Calculated properties

Q: What does DFT-r2SCAN give for an In atom (bonded to 6 O; 2.58 Å from the defect) at two interstitial H from a split H2 (charge 0; as one H on metal and a hydroxyl; the metals nearest to either H are In at 1.9 Å, In at 2.1 Å, In at 2.6 Å, In at 2.6 Å and In at 3.1 Å) in am-In2O3 (remark: not checked against measurements; a learned potential made the glass; includes a lasting rearrangement of the glass; with the core hole its sign may differ)?
A: The In 1s BE shift (initial state only) vs. mean In BE of the defect-free film is -0.39 eV and the defect-induced initial-state shift in the In 1s binding energy of the same atom is -0.16 eV.

Task: estimate the DFT-r2SCAN result for an In atom (with a share of the trapped electrons; neighbours O at 2.12, 2.23, 2.25 and 2.28 Å; H at 2.03 Å; nearest metal Ga at 2.76 Å; 1.98 Å from the defect) at an O vacancy with one H 2.8 Å away (charge -1; as H on metal; the missing O was bonded to 3 In and 1 Ga; the metals nearest to the vacant site are Ga at 1.4 Å, In at 2.0 Å, In at 2.5 Å, In at 3.6 Å and Ga at 3.9 Å) in amorphous indium gallium zinc oxide with an atomic ratio of In:Ga:Zn = 3:1:1 (remark: not checked against measurements; a learned potential made the glass; metals trap two of the electrons, and in HSE06 such forms are almost never as stable as charge +1; without the cell's charged background, about 0.2 eV higher per unit of positive charge; with the core hole its sign may differ).
Answer: In 1s BE shift (initial state only) vs. mean In BE of the defect-free film 0.35 eV and defect-induced initial-state shift in the In 1s binding energy of the same atom 0.51 eV